Calculated properties

GAM gives Hg3AsCl3 [Pm] a volume of 32.8 Å³ per atom.
LAK predicts that monoclinic Mg6Te5Se [C2/m, No. 12] (-1.2% uniaxial strain along [010]) has a volume of 25.9 Å³ per atom.
HISS gives trigonal Ti3SbO2 [P-3m1, No. 164] (at 9 GPa) a volume of 12.0 Å³ per atom.
r2SCAN gives In2AlB2N5 [Cm] a volume of 10.0 Å³ per atom.
r2SCAN predicts that BaPbTa2Se6 [P4/mmm] has a volume of 26.1 Å³ per atom.
GFN1-xTB (tight binding) predicts that tetragonal Pd-Cu compound Pd7Cu [I4/mmm, No. 139] has a volume of 15.5 Å³ per atom.
PET-OMat-S (machine-learned potential) gives monoclinic PbAg2GeS3Se [P21, No. 4] a volume of 24.5 Å³ per atom.
r2SCAN predicts that hexagonal HfZrSiP [P-6m2, No. 187] has a volume of 19.1 Å³ per atom.
r2SCAN gives tetragonal Na2LaYS4 (sodium lanthanum yttrium sulfide) [I-4m2, No. 119] a volume of 23.8 Å³ per atom.
MS0 predicts that monoclinic La4SbP2S [P2/m, No. 10] has a volume of 28.9 Å³ per atom.
HSE06 gives Cd3Hg2S3Te2 [I-4m2] (+1.2% uniaxial strain along [001]) a volume of 29.4 Å³ per atom.
r2SCAN predicts that triclinic Cd2Hg4Se3S3 [P1, No. 1] (-1% biaxial strain in the (010) plane) has a volume of 27.4 Å³ per atom.
SevenNet-0 (machine-learned potential) predicts that CeLaCd3Pb3 [P-4m2] (-2.4% biaxial strain in the (100) plane) has a volume of 27.7 Å³ per atom.
r2SCAN gives ZrCr4Co [P4/mmm] (remark: doubtful) a volume of 14.2 Å³ per atom.
MACE-MPA-0 (machine-learned potential) gives In2Ga3P4As [Cm] (-2% uniaxial strain along [100]) a volume of 23.4 Å³ per atom.
PET-OMAD-S (machine-learned potential) gives MgHg3Se4 [C2/m] a volume of 23.2 Å³ per atom.